{"compound": "Mo(NH2)(PF3) adsorbed on the Mo/N-terminated (001) surface of β-Mo2N", "method": "rev-vdW-DF2", "remark": "some starts fell apart, so it may be short-lived", "longest N-H bond length within the adsorbate [Å]": 1.03}